Simulation summary

Compound & Space group & Functional & Remark & Net magnetic moment [μB per atom] \\
\hline
TmMg7 & I4/mmm & r2SCAN & 4f moments left out & 0.00 \\